Simulation summary

Q: What does r²SCAN with HSE06 band edges give for a Mg vacancy in hexagonal Mg2Mo3O8 (No. 186) (site 2b at 1/3 2/3 0, in the growth that favours it most)?
A: The formation energy at the VBM for charge state -1 is 3.74 eV and the formation energy at the VBM for charge state -2 is 5.24 eV.

Task: estimate the DFT-r2SCAN result for rhombohedral aluminium carbide (No. 166).
Answer: calculated minimum direct band gap 2.40 eV

Task: estimate the DFT-r2SCAN result for the (111) surface of ZrSb (P213) (ending in Sb over 3 Zr).
Answer: vacuum work function 4.2 eV

Task: estimate the r²SCAN with HSE06 band edges result for substitutional Co on the Cd site in tetragonal Cd5OS4 (No. 119) (site 4e at 0 0 0.22, in the growth that favours it most) (remark: further charges may be stable).
Answer: defect formation enthalpy with the Fermi energy at midgap 0.37 eV

Q: What does DFT-r2SCAN give for tetragonal Hf2Cd(001) (No. 139) (top layer Hf, then Hf)?
A: The vacuum work function is 4.2 eV.

Task: estimate the r²SCAN+rVV10 with HSE06 band edges result for substitutional Cl on the S site in 1T-hafnium disulphide (No. 164) (remark: further charges may be stable).
Answer: charge-state transition level (+1/0) referenced to the VBM 1.83 eV and charge-state transition level (+1/0) under the CBM 0.02 eV

Q: What does r²SCAN with HSE06 band edges give for a Na vacancy in double perovskite Cs2NaScF6 (in the growth that favours it most) (remark: further charges may be stable)?
A: The formation energy at the VBM for charge state +1 is 1.94 eV, the formation energy at the VBM for charge state 0 is 1.23 eV and the formation energy at the VBM for charge state -1 is 3.39 eV.

Task: estimate the DFT-HSE06 result for cubic ordered Hg0.25Cd0.75Se(110) (No. 215) (top layer Cd2Se2, then HgCdSe2, from the bulk band edges).
Answer: ionization energy 6.1 eV

Q: What does DFT-r2SCAN give for trigonal ScZr2N3(10-11) (No. 164) (top layer half a plane of Sc, then N)?
A: The E_surf is 2.2 J/m^2.

Q: What does DFT-HSE06 give for orthorhombic LaBiAl2O6(110) (No. 44) (top layer Bi0.5O1.5 (out of BiO2), then Al, from the bulk band edges)?
A: The EA is 2.7 eV.

Task: estimate the DFT-r2SCAN result for tetragonal HfVSi(100) (No. 129) (top layer HfVSi, then HfVSi).
Answer: vacuum work function 4.1 eV

Q: What does DFT-HSE06 give for interstitial In in delafossite copper indium oxide (No. 166) (remark: further charges may be stable)?
A: The charge-state transition level (+2/+1) referenced to the VBM is 0.33 eV and the charge-state transition level (+2/+1) under the CBM is 1.36 eV.

Q: What does r²SCAN+rVV10 give for tetragonal Ca11Bi10(110) (No. 139) (top layer 2 Ca (out of Ca4Bi), then Ca4Bi8)?
A: The vacuum work function is 2.5 eV.

Q: What does DFT-r2SCAN give for the (100) surface of A15 Ti3Ir (Pm-3n) (ending in half a plane of Ti2Ir over Ti)?
A: The local magnetic moment of the topmost Ti atoms is 0.07 Bohr magnetons.

Task: estimate the DFT-HSE06 result for the (110) surface of Ag3PdF7 (Cm) (ending in Ag over F, from the bulk band edges).
Answer: ionization energy 8.1 eV

Q: What does PBE0 give for substitutional Al on the Zn site next to an In vacancy in monoclinic InGaZnO4 (indium gallium zinc oxide) (No. 10) (an ordered alloy) (remark: Al_Zn–v_In(+1) can rearrange into a lower defect; the host may rearrange around Al_Zn–v_In(+1); Al_Zn–v_In can rearrange into a lower defect; the host may rearrange around v_In(0))?
A: The complex binding energy (positive if bound) for Al(Zn) (q = +1) + V(In) (q = 0) ⇌ (Al(Zn)-V(In)) (q = +1) is 0.22 eV.

Task: estimate the r²SCAN with HSE06 band edges result for interstitial O in berlinite (aluminum orthophosphate) (No. 152).
Answer: ZPL (h⁺ capture at q = -1) 3.94 eV, Franck–Condon shift for hole capture at charge -1 2.79 eV, emission peak energy for radiative hole capture in charge state -1 1.15 eV and PL FWHM (300 K, hole capture, initial charge -1) 0.95 eV

Q: What does r²SCAN+rVV10 give for a neutral Sb vacancy in NaCl-type yttrium monoantimonide (Sb-rich)?
A: The formation energy before relaxation is 3.60 eV.

Task: estimate the DFT-HSE06 result for substitutional Al on the Zn site in defect spinel Zn2Ti3O8 (remark: further charges may be stable).
Answer: charge-state transition level (+1/0) referenced to the VBM 4.00 eV and charge-state transition level (+1/0) under the CBM 0.42 eV

Task: estimate the DFT-HSE06 result for F on O's site next to interstitial O in alpha-Al2O3 (R-3c) (remark: the host may rearrange around F_O–O_i(+2); the host may rearrange around O_i(+2)).
Answer: complex binding energy (positive if bound) for EF at the VBM 0.03 eV

Task: estimate the DFT-r2SCAN result for the (110) surface of pseudowollastonite-type SrGeO3 (C2/c) (ending in half a plane of SrO2 over O, from the bulk band edges).
Answer: EA 2.1 eV

Q: What does DFT-HSE06 give for Na migration by the interstitial mechanism in TiO2 (rutile, charge +1) (remark: this method missed its lab check)?
A: The migration energy barrier in the [0 0 1] direction is 0.28 eV.

Q: What does DFT-HSE06 give for a random substitutional alloy of Cu2Si0.25Ge0.75Se3 (No. 9)?
A: The calculated bowing parameter b of the energy gap is 0.38 eV.

Task: estimate the DFT-r2SCAN result for monoclinic Ni3P2(201) (No. 12) (top layer Ni, then P).
Answer: displacement of surface nickel atoms away from the middle of the slab -0.47 Å

Q: What does DFT-r2SCAN give for hexagonal SrNi2Rh3(10-11) (No. 191) (top layer half a plane of Ni, then Rh)?
A: The vacuum work function is 4.2 eV.

Task: estimate the r²SCAN+rVV10 with HSE06 band edges result for a Zn vacancy in tetragonal ordered Mg0.5Hg0.25Zn0.25Se (No. 121) (remark: further charges may be stable).
Answer: charge-state transition level (+2/0) referenced to the VBM 0.51 eV, charge-state transition level (+2/0) under the CBM 1.62 eV, charge-state transition level (-1/-2) referenced to the VBM 1.14 eV and charge-state transition level (-1/-2) under the CBM 0.99 eV

Task: estimate the DFT-r2SCAN result for the Ag–Sb exchange defect in cubic AgSbF6 (silver hexafluoroantimonate(V)) (No. 206) (charge: 0) (remark: ends as another defect, in which an exchanged atom lies far from the site that it was given).
Answer: defect formation energy E_form of a closely spaced antisite pair 3.83 eV

Task: estimate the DFT-HSE06 result for monoclinic Yb(H2PO2)3 (No. 12).
Answer: calculated bandgap in the monolayer limit 4.85 eV

Q: What does r²SCAN+rVV10 give for a neutral Ag vacancy in tetragonal ordered AgGa0.5Al0.5Te2 (No. 82) (site 2c at 0 0.5 0.25, Ag-rich)?
A: The formation energy before relaxation is 0.81 eV.

Task: estimate the DFT-r2SCAN result for a neutral Ca vacancy in trigonal CaAl2C2 (No. 164) (Ca-rich).
Answer: formation energy before relaxation 5.23 eV and total magnetic moment change ΔM 0.0 Bohr magnetons

Task: estimate the DFT-r2SCAN result for tetragonal LaRuSi (No. 129).
Answer: first-neighbor distance r(Ru–Si) 2.42 Å and first-neighbor distance r(La–Ru) 3.10 Å

Task: estimate the r²SCAN with HSE06 band edges result for antisite Te on the S sublattice in monoclinic CuAlTeS (No. 9).
Answer: ZPL (h⁺ capture at q = -2) 2.18 eV, Franck–Condon shift for hole capture at charge -2 0.53 eV, mean phonon energy ħω for hole capture at q = -2 28 meV, classical barrier for nonradiative hole capture in charge state -2 1.27 eV, emission peak energy for radiative hole capture in charge state -2 1.65 eV and PL FWHM (300 K, hole capture, initial charge -2) 0.41 eV